Relaxed structures from a DFT study of Mn at the coincidence interface of Cu(111) with two sheets of 2H-MoS2

They can include metastable forms and reference structures, such as a clean host or a free molecule. Learned potentials proposed many of the starting structures, and made any amorphous part.

A slab (Cu114MnMo24S48, net moment 5.6 μB), relaxed in r2SCAN+rVV10 with the first 31 atoms held:
187
Lattice="-10.0695 4.3602 0 1.2587 -10.9005 0 0 0 34.94" pbc="T T F"
S -2.632 -4.004 15.807
S -2.005 -9.453 15.914
S -7.037 -7.276 15.914
S -3.888 -6.866 15.863
S -0.783 -6.52 15.862
S -8.925 -4.73 15.922
S -5.735 -4.347 15.862
S -7.665 -1.822 15.914
S -4.483 -1.485 15.863
S -1.377 -1.145 15.862
S -9.595 0.7 15.863
S -6.408 1.083 15.93
Cu -3.868 -6.247 18.131
Cu -1.297 -6.195 18.132
Cu -5.197 -4.064 18.132
Cu -2.632 -4.004 18.092
Cu -0.071 -3.953 18.131
Cu -3.956 -1.811 18.131
Cu -1.401 -1.752 18.132
Cu -2.593 -8.385 18.217
Cu -6.429 -6.229 18.224
Cu -8.876 -1.819 18.224
Cu -6.445 -1.847 18.217
Cu -7.65 0.378 18.24
Cu -5.176 0.36 18.24
Cu -2.66 0.397 18.224
Cu -6.398 2.511 18.24
Cu -8.927 2.581 18.217
Cu 1.121 -10.511 18.276
Cu -0.075 -8.361 18.276
Cu -7.684 -4.04 18.276
Mn -7.665 -1.828 4.843
S -3.679 -8.724 6.526
S -0.549 -8.381 6.516
S -8.719 -6.557 6.526
S -5.559 -6.192 6.526
S -2.426 -5.829 6.527
S -7.45 -3.683 6.499
S -4.288 -3.29 6.517
S -1.163 -2.911 6.527
S -9.378 -1.086 6.499
S -6.165 -0.715 6.499
S -3.042 -0.378 6.526
S -8.086 1.826 6.516
Mo -2.008 -9.464 8.083
Mo -7.036 -7.269 8.083
Mo -3.888 -6.915 8.087
Mo -0.749 -6.569 8.079
Mo -8.941 -4.737 8.078
Mo -5.759 -4.37 8.079
Mo -2.621 -4.012 8.085
Mo -7.664 -1.828 8.057
Mo -4.507 -1.479 8.079
Mo -1.371 -1.101 8.087
Mo -9.545 0.732 8.079
Mo -6.416 1.093 8.078
S -3.686 -8.735 9.645
S -0.538 -8.374 9.645
S -8.716 -6.544 9.646
S -5.566 -6.181 9.646
S -2.414 -5.831 9.646
S -7.456 -3.636 9.623
S -4.302 -3.284 9.645
S -1.153 -2.918 9.646
S -9.334 -1.105 9.623
S -6.203 -0.743 9.622
S -3.053 -0.38 9.646
S -8.084 1.813 9.644
S -3.911 -6.928 12.728
S -0.73 -6.565 12.729
S -5.8 -4.371 12.729
S -2.632 -4.005 12.681
S -4.525 -1.435 12.727
S -1.365 -1.077 12.73
S -9.53 0.71 12.727
S -2.006 -9.441 12.758
S -7.047 -7.284 12.758
S -8.925 -4.731 12.771
S -7.653 -1.828 12.758
S -6.408 1.082 12.764
Mo -2.429 -5.817 14.25
Mo -4.303 -3.274 14.25
Mo -1.164 -2.923 14.25
Mo -3.687 -8.723 14.315
Mo -0.538 -8.362 14.32
Mo -8.716 -6.553 14.321
Mo -5.572 -6.181 14.293
Mo -7.452 -3.638 14.321
Mo -9.345 -1.102 14.293
Mo -6.191 -0.732 14.315
Mo -3.047 -0.369 14.293
Mo -8.087 1.802 14.315
Cu -5.134 -6.909 20.229
Cu -2.609 -6.903 20.197
Cu -0.106 -6.898 20.249
Cu -6.402 -4.747 20.249
Cu -3.885 -4.742 20.153
Cu -1.371 -4.721 20.153
Cu -5.155 -2.578 20.197
Cu -2.646 -2.553 20.153
Cu -0.137 -2.534 20.197
Cu -8.937 -0.358 20.229
Cu -3.898 -0.387 20.229
Cu -1.392 -0.369 20.249
Cu -1.365 -9.089 20.275
Cu -7.675 -6.904 20.276
Cu -8.927 -4.731 20.317
Cu -7.671 -2.561 20.276
Cu -6.416 -0.384 20.253
Cu -7.677 1.822 20.253
Cu -5.137 1.81 20.253
Cu -2.632 -5.456 22.24
Cu -3.89 -3.289 22.24
Cu -1.384 -3.283 22.239
Cu -0.122 -9.834 22.318
Cu -3.881 -7.639 22.276
Cu -1.379 -7.639 22.289
Cu -7.659 -5.46 22.319
Cu -5.136 -5.458 22.272
Cu -0.13 -5.45 22.271
Cu -8.937 -3.274 22.319
Cu -6.407 -3.282 22.29
Cu -7.682 -1.095 22.292
Cu -5.156 -1.116 22.276
Cu -2.64 -1.12 22.27
Cu -0.12 -1.106 22.289
Cu -8.938 1.087 22.276
Cu -6.411 1.078 22.286
Cu -3.894 1.064 22.292
Cu -7.658 3.265 22.292
Cu -2.636 -8.383 24.338
Cu -6.401 -6.193 24.346
Cu -3.888 -6.194 24.327
Cu -1.383 -6.193 24.33
Cu -5.15 -4.014 24.33
Cu -2.637 -4.016 24.315
Cu -0.125 -4.01 24.327
Cu -8.94 -1.826 24.346
Cu -6.419 -1.834 24.339
Cu -3.898 -1.845 24.326
Cu -1.378 -1.842 24.329
Cu -5.158 0.337 24.337
Cu -2.64 0.331 24.345
Cu -7.676 0.35 24.338
Cu -8.925 2.528 24.339
Cu -6.406 2.525 24.338
Cu 1.144 -10.56 24.353
Cu -0.124 -8.379 24.354
Cu -7.672 -4.01 24.354
Cu -1.381 -9.113 26.39
Cu -7.668 -6.925 26.391
Cu -5.15 -6.927 26.385
Cu -2.637 -6.93 26.381
Cu -0.125 -6.925 26.387
Cu -8.932 -4.746 26.395
Cu -6.412 -4.744 26.388
Cu -3.896 -4.746 26.375
Cu -1.381 -4.744 26.375
Cu -7.678 -2.562 26.391
Cu -5.16 -2.566 26.381
Cu -2.64 -2.567 26.375
Cu -0.12 -2.563 26.381
Cu -8.935 -0.38 26.386
Cu -6.419 -0.385 26.387
Cu -3.901 -0.392 26.385
Cu -1.38 -0.389 26.387
Cu -7.671 1.797 26.387
Cu -5.155 1.79 26.387
Cu -0.124 -9.835 28.428
Cu -3.898 -7.654 28.423
Cu -1.384 -7.654 28.424
Cu -7.674 -5.472 28.428
Cu -5.155 -5.472 28.421
Cu -2.641 -5.472 28.415
Cu -0.127 -5.47 28.421
Cu -8.937 -3.291 28.428
Cu -6.418 -3.291 28.425
Cu -3.9 -3.293 28.416
Cu -1.384 -3.292 28.416
Cu -7.679 -1.11 28.426
Cu -5.161 -1.114 28.424
Cu -2.643 -1.115 28.421
Cu -0.123 -1.112 28.424
Cu -8.935 1.071 28.424
Cu -6.418 1.068 28.425
Cu -3.901 1.064 28.426
Cu -7.673 3.249 28.426

A slab (Cu114MnMo24S48, net moment 3.3 μB), relaxed in r2SCAN+rVV10 with the first 31 atoms held:
187
Lattice="-10.0695 4.3602 0 1.2587 -10.9005 0 0 0 34.94" pbc="T T F"
S -2.632 -4.004 15.807
S -2.005 -9.453 15.914
S -7.037 -7.276 15.914
S -3.888 -6.866 15.863
S -0.783 -6.52 15.862
S -8.925 -4.73 15.922
S -5.735 -4.347 15.862
S -7.665 -1.822 15.914
S -4.483 -1.485 15.863
S -1.377 -1.145 15.862
S -9.595 0.7 15.863
S -6.408 1.083 15.93
Cu -3.868 -6.247 18.131
Cu -1.297 -6.195 18.132
Cu -5.197 -4.064 18.132
Cu -2.632 -4.004 18.092
Cu -0.071 -3.953 18.131
Cu -3.956 -1.811 18.131
Cu -1.401 -1.752 18.132
Cu -2.593 -8.385 18.217
Cu -6.429 -6.229 18.224
Cu -8.876 -1.819 18.224
Cu -6.445 -1.847 18.217
Cu -7.65 0.378 18.24
Cu -5.176 0.36 18.24
Cu -2.66 0.397 18.224
Cu -6.398 2.511 18.24
Cu -8.927 2.581 18.217
Cu 1.121 -10.511 18.276
Cu -0.075 -8.361 18.276
Cu -7.684 -4.04 18.276
Mn -4.732 0.346 5.442
S -3.698 -8.608 6.4
S -6.305 -0.822 6.4
S -2.934 -0.433 6.4
S -0.522 -8.364 6.508
S -8.693 -6.562 6.521
S -5.58 -6.171 6.521
S -2.421 -5.806 6.522
S -7.475 -3.671 6.521
S -4.31 -3.306 6.509
S -1.146 -2.941 6.522
S -9.371 -1.117 6.521
S -8.105 1.806 6.508
Mo -2.009 -9.468 8.021
Mo -4.523 -1.465 8.022
Mo -6.406 1.07 8.021
Mo -7.03 -7.281 8.079
Mo -3.898 -6.881 8.081
Mo -0.757 -6.557 8.08
Mo -8.929 -4.752 8.079
Mo -5.79 -4.371 8.08
Mo -2.628 -4.006 8.081
Mo -7.702 -1.859 8.08
Mo -1.338 -1.124 8.081
Mo -9.553 0.699 8.08
S -3.683 -8.744 9.576
S -0.565 -8.397 9.614
S -8.706 -6.564 9.644
S -5.572 -6.182 9.645
S -2.427 -5.82 9.645
S -7.471 -3.658 9.645
S -4.317 -3.251 9.614
S -1.153 -2.928 9.645
S -9.356 -1.117 9.645
S -6.197 -0.741 9.576
S -3.058 -0.378 9.576
S -8.055 1.785 9.614
S -3.911 -6.929 12.728
S -0.731 -6.566 12.73
S -5.8 -4.371 12.73
S -2.633 -4.004 12.681
S -4.525 -1.434 12.727
S -1.366 -1.077 12.73
S -9.529 0.71 12.728
S -2.007 -9.442 12.758
S -7.047 -7.285 12.759
S -8.926 -4.731 12.772
S -7.653 -1.828 12.758
S -6.408 1.082 12.765
Mo -2.429 -5.817 14.25
Mo -1.164 -2.923 14.25
Mo -3.686 -8.724 14.315
Mo -0.539 -8.362 14.321
Mo -8.716 -6.553 14.321
Mo -5.572 -6.182 14.294
Mo -7.452 -3.638 14.321
Mo -4.303 -3.273 14.25
Mo -9.345 -1.102 14.294
Mo -6.191 -0.731 14.315
Mo -3.047 -0.369 14.294
Mo -8.087 1.802 14.316
Cu -5.134 -6.909 20.229
Cu -2.609 -6.903 20.197
Cu -0.106 -6.899 20.249
Cu -6.402 -4.747 20.249
Cu -3.885 -4.742 20.153
Cu -1.371 -4.721 20.153
Cu -5.155 -2.578 20.197
Cu -2.646 -2.554 20.153
Cu -0.137 -2.535 20.197
Cu -8.937 -0.358 20.229
Cu -3.898 -0.387 20.229
Cu -1.392 -0.369 20.249
Cu -1.365 -9.09 20.275
Cu -7.675 -6.904 20.276
Cu -8.927 -4.732 20.317
Cu -7.671 -2.561 20.276
Cu -6.416 -0.384 20.253
Cu -7.677 1.821 20.253
Cu -5.137 1.81 20.253
Cu -2.632 -5.456 22.24
Cu -3.89 -3.29 22.24
Cu -1.384 -3.284 22.239
Cu -0.122 -9.834 22.318
Cu -3.881 -7.639 22.276
Cu -1.379 -7.639 22.289
Cu -7.659 -5.46 22.319
Cu -5.136 -5.458 22.272
Cu -0.131 -5.45 22.271
Cu -8.937 -3.274 22.319
Cu -6.407 -3.283 22.29
Cu -7.682 -1.095 22.292
Cu -5.156 -1.116 22.276
Cu -2.64 -1.121 22.27
Cu -0.121 -1.107 22.289
Cu -8.939 1.087 22.276
Cu -6.411 1.078 22.286
Cu -3.894 1.063 22.292
Cu -7.658 3.265 22.292
Cu -2.636 -8.383 24.339
Cu -6.401 -6.193 24.346
Cu -3.888 -6.195 24.327
Cu -1.383 -6.193 24.33
Cu -5.15 -4.014 24.33
Cu -2.637 -4.017 24.315
Cu -0.125 -4.01 24.327
Cu -8.94 -1.827 24.346
Cu -6.419 -1.834 24.339
Cu -3.898 -1.845 24.326
Cu -1.378 -1.842 24.33
Cu -5.158 0.337 24.338
Cu -2.64 0.33 24.345
Cu -7.676 0.35 24.338
Cu -8.925 2.528 24.339
Cu -6.406 2.525 24.338
Cu 1.144 -10.56 24.354
Cu -0.124 -8.379 24.354
Cu -7.672 -4.011 24.354
Cu -1.381 -9.113 26.391
Cu -7.668 -6.925 26.391
Cu -5.15 -6.927 26.385
Cu -2.637 -6.93 26.381
Cu -0.125 -6.926 26.388
Cu -8.932 -4.747 26.395
Cu -6.412 -4.744 26.388
Cu -3.896 -4.746 26.375
Cu -1.381 -4.745 26.375
Cu -7.678 -2.562 26.392
Cu -5.16 -2.566 26.382
Cu -2.64 -2.568 26.375
Cu -0.12 -2.564 26.381
Cu -8.936 -0.38 26.386
Cu -6.419 -0.385 26.387
Cu -3.901 -0.392 26.385
Cu -1.38 -0.39 26.388
Cu -7.671 1.796 26.387
Cu -5.155 1.789 26.387
Cu -0.125 -9.835 28.428
Cu -3.898 -7.654 28.424
Cu -1.384 -7.654 28.424
Cu -7.674 -5.472 28.428
Cu -5.156 -5.472 28.421
Cu -2.641 -5.473 28.416
Cu -0.127 -5.47 28.421
Cu -8.937 -3.292 28.428
Cu -6.418 -3.291 28.425
Cu -3.901 -3.293 28.416
Cu -1.384 -3.292 28.416
Cu -7.679 -1.11 28.426
Cu -5.161 -1.114 28.424
Cu -2.643 -1.116 28.421
Cu -0.123 -1.113 28.424
Cu -8.936 1.07 28.424
Cu -6.418 1.068 28.426
Cu -3.901 1.064 28.426
Cu -7.673 3.249 28.426
